First-principles data

compound, space group, case, theory, remark, result
reduced-density amorphous InGaZnO₄ (ρ = 5.24 g cm⁻³), -, "In atom (bonded to 5 O; to 4 O without the defect; 3.87 Å from the defect) at interstitial H (charge -1; as a hydroxyl; nearest metals Zn at 2.5 Å, In at 2.5 Å, In at 2.6 Å, Zn at 2.6 Å and In at 3.6 Å)", DFT-r2SCAN, "not checked against measurements; a learned potential made the glass; metals trap two of the electrons, and in HSE06 such forms are almost never as stable as charge +1; includes a lasting rearrangement of the glass; without the cell's charged background, about 0.2 eV higher per unit of positive charge; with the core hole its sign may differ", "initial-state In 1s core-level binding energy shift relative to the In average in the defect-free film 0.18 eV; In 1s BE shift (initial state only, same atom, defective minus pristine) 0.20 eV"
"hydroxylated α-Al2O3(0001), with 15.3 bridging OH per nm²", -, "band of the O-H stretch of weakly hydrogen-bonded OH bonded to two Al (the lower in wavenumber of 2 such; one mode per cell) at the reacting site after the step O-H* + MoOCl4 → O-MoOCl3* + HCl, 1.4 nm² cell", r2SCAN+rVV10, such values missed their lab check in r2SCAN+rVV10; the product may have lower forms; rough for a hydrogen-bonded group, anharmonic wavenumber ν̃_anh (Morse approximation) 3370 1/cm
hydroxylated α-cristobalite SiO₂(101) with 4.9 single silanols per nm², -, "reaction O-MoCl4* + H2S → O-MoCl3(SH)* + HCl (co-reactant's ligand exchange; following O-H* + MoCl5 → O-MoCl4* + HCl; the grafted Mo is bonded to one O of the surface), lateral cell area of 1.63 nm²", transition-state theory on HSE06-D3(BJ)//r2SCAN+rVV10 with a CCSD(T) cluster correction, r2SCAN+rVV10 missed its lab check on barriers; the products lie above the transition state, "log10 of the number of barrier crossings per second per free site from the gas at 1 Torr, 100 °C 0.6; log10 of the number of barrier crossings per second per free site from the gas at 1 Torr, 200 °C 0.7; log10 of the number of barrier crossings per second per free site from the gas at 1 Torr, 300 °C 0.9; log10 of the number of barrier crossings per second per free site from the gas at 1 Torr, 400 °C 1.0; common logarithm of the rate constant in s⁻¹ for the adsorbed reactant to cross the barrier at 100 °C 3.4; common logarithm of the rate constant in s⁻¹ for the adsorbed reactant to cross the barrier at 200 °C 5.4"
amorphous In-Ga-Zn oxide (In:Ga:Zn = 2:1:2), -, "O atom (bonded to 1 In, 1 Ga and 2 Zn; 3.64 Å from the defect) at interstitial H (charge +1; as a hydroxyl; nearest metals Ga at 2.3 Å, Zn at 2.4 Å, Ga at 2.5 Å, Ga at 2.9 Å and In at 3.3 Å)", DFT-r2SCAN, "not checked against measurements; a learned potential made the glass; includes a lasting rearrangement of the glass; without the cell's charged background, about 0.2 eV higher per unit of positive charge; with the core hole its sign may differ", "initial-state O 1s core-level binding energy shift relative to the O average in the defect-free film 0.30 eV; O 1s BE shift (initial state only, same atom, defective minus pristine) 0.06 eV"
diamond cubic Si, -, "pair made of substitutional zinc and a lattice vacancy, q = -1, S = 1/2, approximate Cs symmetry", PBEsol on HSE06 geometries, -, spin population summed over all Si atoms 0.98 electrons; spin population summed over all Zn atoms 0.02 electrons
HfO₂, No. 29, strontium replacing hafnium, DFT-r2SCAN, -, distance between Sr and its nearest neighbor O in the +2 charge state 2.37 Å; Sr dopant offset from the lattice site at q = +2 0.56 Å; distance between Sr and its nearest neighbor O in the -1 charge state 2.31 Å; Sr dopant offset from the lattice site at q = -1 0.15 Å
Mo(110) (clean) vs. a-Ta₂O₅ (4.7 OH nm⁻²), -, "initial uptake of MoO2Cl2 after the inhibitor aniline (100 Pa; a full layer wherever it stays), precursor partial pressure 10 Pa", transition-state theory on optB88-vdW//r2SCAN+rVV10 (no better than guessing on published processes), "r2SCAN+rVV10 missed its lab check on sticking probabilities; first steps on ideal surfaces, not a film's selectivity; one patch of a glass that a learned potential made; the limits are for a further step that takes 1 s or no time; the slab has a lower form; this approach missed its lab check on selectivity; uptake on Mo(110) may be too high", "lower bound on the base-10 logarithm of the uptake rate on Mo(110) relative to Ta₂O₅ at 250 °C 3.7; lower bound on the base-10 logarithm of the uptake rate on Mo(110) relative to Ta₂O₅ at 400 °C 3.0; lower bound on the base-10 logarithm of the uptake rate on Mo(110) relative to Ta₂O₅ at 550 °C 2.6; orders of magnitude by which uptake on Mo(110) is faster than on Ta₂O₅ at 250 °C, upper limit 20.4; orders of magnitude by which uptake on Mo(110) is faster than on Ta₂O₅ at 400 °C, upper limit 19.0; orders of magnitude by which uptake on Mo(110) is faster than on Ta₂O₅ at 550 °C, upper limit 18.1"
Ga₂O₃ with an amorphous structure, -, "Ga atom (bonded to 4 O; 3.93 Å from the defect) at an O vacancy (charge 0; the missing O was bonded to 2 Ga; nearest metals Ga at 1.3 Å, Ga at 1.6 Å, Ga at 3.0 Å, Ga at 3.5 Å and Ga at 3.7 Å)", LAK on r2SCAN geometries, such values missed their lab check; a learned potential made the glass; includes a lasting rearrangement of the glass, gallium-71 quadrupolar coupling C_Q -19.3 MHz
adsorbate-free Mo(110), -, "surface Mo atom (bonded to 10 Mo, and to 3 C of the adsorbate; 0.2 Å above the adsorbate-free surface's top heavy atom) beside intact adsorbed hexafluorobutadiene, adsorbed at a surface density of 0.89 × 10¹⁴ per cm²", r2SCAN ΔSCF on r2SCAN+rVV10 geometries, "its lab check passed, but had no case like this; at best metastable, as a reacted form is lower", "Mo 3d5/2 core-electron binding energy (CEBE) from EF on a scale anchored to one measured line 227.85 eV; Mo 3d5/2 CLS relative to the substrate component -0.05 eV; Mo 3d5/2 XPS shift due to initial-state effects, measured from the substrate's own peak -0.07 eV; core-hole screening contribution to the Mo 3d5/2 BE shift relative to the substrate signal 0.02 eV"
"amorphous Si₃N₄ film surface with NH₂ and NH site densities of 4.3 and 4.3 nm⁻², respectively", -, "reaction N-H* + Ru(EtCp)(NC4H4) → N-Ru(EtCp)* + pyrrole (Ru(EtCp)(NC4H4) = (ethylcyclopentadienyl)(pyrrolyl)ruthenium) at a full inhibitor layer of acetylacetone (enol) (bound by Hacac + NH2* → C5H7O2* + NH3; 3.4 per nm²), less one molecule per cell,, slab cell with a surface area of 1.16 nm²", r2SCAN+rVV10, one patch of a glass that a learned potential made; the slab has a lower form, "smaller reactive H-N separation at the transition state 1.28 Å; transition-state H-N distance of the reacting pairs, longer of the two 1.34 Å; smaller reactive Ru-N separation at the transition state 2.23 Å; transition-state Ru-N distance of the reacting pairs, longer of the two 2.23 Å; transition-state Ru···C separation, minimum of 4 reacting pairs 2.37 Å; maximum reacting Ru-C separation at the transition state among 4 3.60 Å"
"the aqueous cleavage of the Si-O bond of SiF-O at a corner of the cube Si8O12, whose other corners bear H (a cluster model of SiO2) by water", -, "3 further explicit waters, in pure water, associative path", ωB97M-V/SMD//B3LYP-D4, this method missed its lab check, "ΔG‡(25 °C, largest rise from reactants or any earlier minimum) 63.3 kJ mol⁻¹; log10 of the reaction rate per bond in 1/s from the Eyring equation for pure water at 25 °C 1.7"
2H-phase MoTe₂ (P63/mmc) with 4.17% Re-for-Mo substitution (dopant concentration 5.4×10²⁰ cm⁻³), -, "bulk layered crystal, periodic array of neutral dopants, at the undoped r2SCAN+rVV10 lattice, site symmetry mm2", r2SCAN+rVV10, "not checked against measurements; another form is close in energy, and other methods may prefer it", interatomic distance from Re averaged over its first nearest neighbors (1NN) 2.696 Å; shortest Re nearest-neighbor distance 2.656 Å; d_max(Re–NN) 2.716 Å; displacement Δr of Re relative to the host lattice site 0.21 Å; total magnetic moment per dopant 1 μB; mean undoped-host bond length at the substitution site 2.722 Å
amorphous SiO_x network with stoichiometry x = 1.75 (represented by Si₄₀O₇₀), -, "reaction Si-O + HF → Si-F + H-O of one molecule with one Si-O bond, at one 1.65 Å bond picked for a low transition state, with the attacked Si bonded to 3 O and 1 Si, and the leaving O to 2 Si at an angle of 135° to the bond, with the molecule beside it, before it reacts", r2SCAN+rVV10, the glass is a bond-switching model, Si···O separation of the attacked centre and the leaving atom 1.65 Å; interatomic distance from the attacked Si center to the F of the reacting molecule 2.86 Å; distance between the F of the molecule and the transferred H 0.96 Å; d(O_leaving–H_transferred) 3.94 Å
"loss of one Cl atom from adsorbed AlH(CH₃)Cl to the Al/Rh-terminated RhAl(110) surface, leaving AlH(CH₃)* and Cl*", -, -, RPBE//rev-vdW-DF2, -, activation energy from the adsorbed reactant 0.18 eV; energy of the activated complex relative to the reactant in the gas phase -1.70 eV
gaseous ZrF2(NH2)⁻, -, "singlet, anion of: amidodifluorozirconium", ωB97X-D3(BJ), -, Zr–F distance (center to ligand) 1.953 Å; Zr–N distance 2.067 Å; ∠F–Zr–F 123 degrees; smallest F–Zr–N bond angle 118 degrees; largest F–Zr–N bond angle 119 degrees
gaseous RhCp(CO)⁺, -, "doublet, cation of: carbonyl(cyclopentadienyl)rhodium", ωB97X-D3(BJ), -, ZPVE 2.531 eV